Simulation summary

At the r2SCAN molecular dynamics level, the recoil ejection of H from the surface of H-passivated Si(110) (initially one H per top-layer Si) with HCl added at a coverage of 0.8 nm⁻² (kick along the outward normal to the H atom, which has 1 H-Si bond to the surface and is outermost, 1.25 nm² cell at 0 K) (remark: this method missed its lab check on differences between elements' cohesive energies) shows a recoil ejection threshold of 3.77 eV and a ratio of threshold recoil energy to frozen-atom removal energy of 1.03.

At the DD-PBE0 on HSE06 geometries level, the oxygen–yttrium complex (O<sub>i</sub>–Y<sub>Al</sub>) in alpha-aluminum oxide (space group #167) (charge +1, spin 1/2, about C1 symmetry) shows a spin population summed over all Al atoms of 0.00 electrons, a spin population summed over all O atoms of 1.01 electrons and a spin population summed over all Y atoms of -0.01 electrons.

According to LAK ΔSCF on r2SCAN geometries, the nearest metal to an H on metal at an O vacancy holding one H (charge -1; with two electrons trapped on metals) in amorphous In-Zn-O with In:Zn = 1:1 (remark: not checked against measurements; a learned potential made the glass; most sites may ionize in a larger cell; some sites aren't minima in HSE06; most sites are probably less stable than at charge +1) has an intersite spread in the chemical shift of the In 3d photoelectron binding energy (1σ, restricted to the 5 sites where that atom is In) of 0.30 eV and an intersite spread in the chemical shift of the Zn 2p photoelectron binding energy (1σ, restricted to the 12 sites where that atom is Zn) of 0.30 eV.

According to r2SCAN meta-GGA, the carbon–magnesium complex (C<sub>i</sub>–Mg<sub>C</sub>) in cubic carbon (space group #227) (charge -2, C1 but nearly Cs symmetry, atom: the defect's C, with 4 C and 1 Mg as neighbours) (remark: the defect has a further local mode, which wasn't calculated) has an on-site force constant along the stiffest axis (all other atoms fixed) of 55.8 eV/Å², an on-site IFC (intermediate axis, other atoms fixed) of 40.4 eV/Å² and a smallest eigenvalue of the on-site force-constant matrix with all other atoms held fixed of 36.1 eV/Å².

According to one-shot HSE06 on r2SCAN+rVV10 orbitals and geometries, a free-standing (101)-oriented anatase TiO<sub>2</sub> film (I41/amd, 6 cation layers thick) (2×1 cell, bare, doped with 2 In for Ti and 1 O vacancy per 39 Å² cell, dopants in the middle layers) (remark: not checked against measurements; one-shot gaps come out too wide in this compound; the k-mesh can miss a band edge) has an E<sub>ea</sub> averaged over the two sides of 4.04 eV and a computed bandgap energy (counting any surface states) of 4.36 eV.

According to r2SCAN meta-GGA, the vacancy–sulfur complex (V<sub>O</sub>–S<sub>O</sub>) in β-gallium(III) oxide (space group #12) (on the O site with 3 Ga neighbours at a mean 1.91 Å and the O site with 3 Ga neighbours at a mean 1.91 Å, net spin 0 μB at charge +2 and 1 μB at charge +1, in a metastable form at charge +2) (remark: one charge is never the lowest (negative U); one vibration describes it poorly; the host also self-traps holes; such values missed their lab check) has an emission FWHM at 0 K for hole capture in charge state +1 of 0.45 eV.

At the rev-vdW-DF2//r2SCAN+rVV10 level, the reaction O-Al(OiPr)2* + H2O → O-Al(OH)(OiPr)* + iPrOH (co-reactant's ligand exchange; following O-H* + Al(OiPr)3 → O-Al(OiPr)2* + iPrOH; the grafted Al is bonded to one O and one OH of the surface) on α-cristobalite SiO<sub>2</sub>(101) slab with 4.9 single Si–OH groups per square nanometer of surface (1.63 nm² cell) (remark: not checked against measurements) shows a reactant E<sub>ad</sub> (negative for exothermic adsorption) of -1.04 eV, an E<sub>rxn</sub> (non-interacting reactants to non-interacting products) of 1.06 eV, a net energy change from isolated reactants to isolated products at the most favorable site examined of 0.14 eV, a reaction energy ΔE<sub>r</sub> before product desorption, referenced to the separated reactants of -0.83 eV and a gaseous product desorption energy of 1.90 eV.

According to r2SCAN meta-GGA, a Ga atom (neighbours O at 1.85, 1.92, 1.92, 1.94 and 2.02 Å; nearest metal Ga at 2.88 Å; 4.95 Å from the defect) at an O vacancy with one H 2.3 Å away (charge 0; as H on metal; the missing O was bonded to 3 Ga; the metals nearest to the vacant site are Ga at 1.8 Å, Ga at 2.0 Å, Ga at 2.2 Å, Ga at 3.1 Å and Zn at 3.4 Å) in amorphous Ga-Zn oxide (Ga:Zn = 5:1) (remark: a learned potential made the glass; this form is never the stable one in HSE06) has a s-like net spin within the atom's PAW radius of 0.003 electrons, a p contribution to the atom's net spin in its projector augmented-wave (PAW) sphere of 0.002 electrons and a d-orbital spin population in the atom's PAW sphere of 0.001 electrons.

At the r2SCAN on HSE06 geometries level, B on Si's site next to interstitial F in zinc-blende SiGe (space group F-43m) (an ordered alloy, charge -1, spin 1/2, about C3v symmetry, nucleus: Ge with 4 Si at 2.39 to 2.40 Å, 3.32 Å from the atom with the most spin, mean of 3 alike) (remark: this charge is never the stable one; probably depends on the cell's size) shows a Voronoi spin population of the atom of 0.014 electrons.

According to r2SCAN meta-GGA, antimony diffusing by the vacancy mechanism in tetragonal tungsten disilicide (space group #139) (on Si's site, paired with a vacancy of Si) has a net Bader charge of the Sb atom in the transition state of -0.06 e, a μ(Sb) at the transition state of 0 Bohr magnetons, a relaxation volume ΔV<sub>rel</sub> at the transition state of 8.6 Å3, a shortest Sb–W separation in the transition-state geometry of 2.65 angstrom and a shortest Sb–Si separation in the transition-state geometry of 2.67 angstrom.

At the rev-vdW-DF2//r2SCAN+rVV10 level, the reaction O-H* + O-ZrCl3* → (O)2ZrCl2* + HCl (later ligand exchange; following O-H* + ZrCl4 → O-ZrCl3* + HCl; the grafted Zr is bonded to two O and one OH of the surface) on (-111) surface of monoclinic HfO<sub>2</sub>, hydroxylated with 2.3 terminal and 2.3 bridging OH per nm² (1.31 nm² cell) (remark: r2SCAN+rVV10 missed its lab check on barriers; a lower path may exist) shows an activation energy of 1.49 eV, an E<sub>a</sub>,rev (from adsorbed products) of 0.16 eV and a maximum rise in energy from any state to a later one on the full reaction and desorption profile of 1.89 eV.

According to DD-r2SCAN, Ga on As's site in zinc-blende GaAs (space group F-43m) (net spin 1 μB at charge -1 and 0 μB at charge -2) (remark: such barriers missed their lab check, and real ones can be far lower) has a classical electron trapping barrier from configuration-coordinate potential energy curves, defect charge -1 before capture of 0.11 eV, a Marcus barrier for electron capture in charge state -1 of 0.19 eV and a Marcus barrier for hole capture in charge state -2 of 0.35 eV.

At the r2SCAN meta-GGA level, an O atom (neighbours In at 2.05 Å (which has 5 O), In at 2.08 Å (5 O), In at 2.09 Å (5 O)) in amorphous In-Zn-O with In:Zn = 5:1 (defect-free, quenched sample 4) (remark: not checked against measurements; a learned potential made the glass) shows an initial-state chemical shift of the O 1s binding energy from its mean in the defect-free film of 0.06 eV.

According to LAK on r2SCAN geometries, an In atom (bonded to 6 O at 2.04 to 2.44 Å) in amorphous In-Ga-Zn oxide (In:Ga:Zn = 3:2:1) (defect-free, quenched sample 7) (remark: such values missed their lab check, which had only other elements; a learned potential made the glass) has a ¹¹⁵In C_Q of -321 MHz.

At the r2SCAN ΔSCF on r2SCAN+rVV10 geometries level, a Cl atom (bonded to Hf, and to Si of the surface; one of 2 alike) of intact adsorbed HfCl4 on 4H-SiC (11-20), clean (coverage 0.93 per nm²) (remark: its lab check passed, but had no case like this) shows a Cl 2p3/2 core ionization energy (relative to the vacuum level of the surface with no adsorbate, calibrated using one experimental peak) of 205.29 eV.

At the harmonic transition-state theory on rev-vdW-DF2 level, the reaction Al(CH3CH(CH2)CH3)3F* + ZrF3* → Al(CH3CH(CH2)CH3)2F* + Zr(CH3CH(CH2)CH3)F3* on Al-terminated D023-ZrAl3(110) (remark: this method missed its lab check on barriers; the barrier may be too low, as DFT didn't follow the whole path) shows a log10 of the forward rate constant in s⁻¹ at 200 °C, per site at unit coverages of 7.6, a log10 of the forward rate constant in s⁻¹ at 300 °C, per site at unit coverages of 8.2, a log10 of the forward rate constant in s⁻¹ at 400 °C, per site at unit coverages of 8.6 and a log10 of the reverse rate constant in s⁻¹ at 300 °C, per site at unit coverages of 2.1.

At the HSE06 hybrid DFT level, Cl on O's site next to interstitial H in monoclinic ZrO2 (space group P21/c) (charge +1, spin 1/2, on the O site with 3 Zr at a mean 2.09 Å, about C1 symmetry, nucleus: Cl with 3 Zr at 2.44 to 2.64 Å and 4 O at 2.65 to 2.81 Å, part of the defect, 2.44 Å from the atom with the most spin) (remark: this charge is never the stable one; the isotropic part lacks core polarization; in a test radical the isotropic part was over 25% off the all-electron value) shows a ³⁵Cl isotropic hyperfine coupling constant of -3.11 MHz and an anisotropic HFCC b for ³⁵Cl (A∥ = a<sub>iso</sub> + 2b) of 0.91 MHz.

According to HSE06 on r2SCAN geometries, an In atom (bonded to 5 O; 3.77 Å from the defect) at an O vacancy holding two H (charge 0; as two H on metals; the missing O was bonded to 2 In and 2 Zn; nearest metals Zn at 2.1 Å, In at 2.3 Å, In at 2.5 Å, In at 3.0 Å and Zn at 3.3 Å) in amorphous In-Zn-O with In:Zn = 2:1 (remark: such values missed their lab check, which had only other elements; a learned potential made the glass; includes a lasting rearrangement of the glass) has a ¹¹⁵In C_Q of -311 MHz.

According to ωB97X-D3(BJ), the activated complex in the gas-phase protolytic reaction between Pt(CH<sub>2</sub>CHCH<sub>2</sub>)<sub>2</sub> and CH<sub>3</sub>CH<sub>2</sub>OH that yields Pt(CH<sub>2</sub>CHCH<sub>2</sub>)(CH<sub>3</sub>CH<sub>2</sub>O) and CH<sub>3</sub>CHCH<sub>2</sub> (singlet path) has a length of the Pt-C bond being cleaved of 2.21 angstrom, an order of the breaking platinum-carbon bond from Mayer analysis of 0.76, a length of the H-O bond being cleaved of 1.26 angstrom, an order of the breaking hydrogen-oxygen bond from Mayer analysis of 0.37, a bond-forming Pt···O distance of 2.05 angstrom and a BO_Mayer(Pt–O) of the forming bond of 0.46.

At the transition-state theory on PBEsol with r2SCAN+rVV10's prefactor level, an isolated Ti adatom on Cu(111) under 3% biaxial compressive strain (remark: not checked against measurements; only a scale, as the barrier is under 3 kT) shows a site-to-site jump frequency per path along the easiest direction at 25 °C of 1.4e+12 s⁻¹, a site-to-site jump frequency per path along the easiest direction at 100 °C of 1.5e+12 s⁻¹, a site-to-site jump frequency per path along the easiest direction at 250 °C of 1.5e+12 s⁻¹ and a site-to-site jump frequency per path along the easiest direction at 400 °C of 1.6e+12 s⁻¹.

According to RPBE on r2SCAN geometries, a beryllium atom occupying a nitrogen lattice site in trigonal divanadium nitride (space group #162) (the lowest of the inequivalent sites) (remark: not checked against measurements) has a defect formation energy of dissolved Be, chemical potentials set by bulk Be and N<sub>2</sub> of 3.96 eV.

At the PBEsol on rescaled r2SCAN geometries level, fluorine trapped by the niobium vacancy in hexagonal niobium diboride (space group #191) (F next to 1 B, host B displaced off the lattice sites) (remark: not checked against measurements; the real crystal is probably full of vacancies, unlike this ideal one) shows an E<sub>b</sub> of interstitial F to the vacancy (no ZPE, E<sub>b</sub> > 0 for attraction) of 3.61 eV and a zero-point-corrected vacancy binding energy E<sub>bind</sub> of interstitial F (ZPE from r2SCAN, positive when binding is favorable) of 3.61 eV.

According to rev-vdW-DF2, rhombohedrally stacked bilayer MoSi<sub>2</sub>N<sub>4</sub> (AbBcBbA–BcCaCcB) (at +4% biaxial strain, sites lettered from the bottom, anions in capitals) (remark: not checked against measurements) has a valence band edge E<sub>v</sub> relative to the vacuum above the top surface of -5.107 eV and a CBM vs. vacuum (top surface) of -4.341 eV.

At the TASK level, a Ga vacancy near the interface of SiO2 on GaN(1-100) (4.3 Å into the GaN from interface 2, at a site bonded to 4 N) (remark: one site in one model; the defect moves or rebonds away from this site; not converged with the cell's size; the same calculation in HSE06 missed its lab check) shows a U_eff = E(q+1) + E(q−1) − 2E(q) at q = +3 of 1.34 eV, a U_eff = E(q+1) + E(q−1) − 2E(q) at q = +2 of -0.33 eV and a U_eff = E(q+1) + E(q−1) − 2E(q) at q = +1 of -0.22 eV.